{"formula": "Ca3Y2As3", "sg": "P63/mcm", "xc": "r²SCAN", "shear modulus [GPa]": 32, "Young's modulus [GPa]": 81}
{"formula": "ZnIn2Ga2As4Te", "sg": "Cm", "xc": "HSE", "theoretical least direct gap [eV]": 0.93}
{"formula": "MgLaAsO", "sg": "#129", "case": "temperature: 300", "xc": "Boltzmann equation in PET-MAD, on a structure that the potential relaxed and DFT didn't", "share of the lattice thermal conductivity that is tunnelling between modes at 300 K by the Boltzmann equation in a learned potential [%]": 1.33, "share of the heat-carrying phonons' scattering that is by four-phonon collisions at 300 K by the Boltzmann equation in a learned potential [%]": 7.3, "free path beyond which half of the heat is carried at 300 K by the Boltzmann equation in a learned potential [nm]": 30.3, "lattice thermal conductivity along a at 300 K by the Boltzmann equation in a learned potential [W/(m K)]": 12.32, "lattice thermal conductivity along b at 300 K by the Boltzmann equation in a learned potential [W/(m K)]": 12.32, "lattice thermal conductivity along c at 300 K by the Boltzmann equation in a learned potential [W/(m K)]": 3.45}
{"formula": "HfRbON", "sg": "#61", "xc": "r²SCAN", "energy of formation [eV per atom]": -2.03}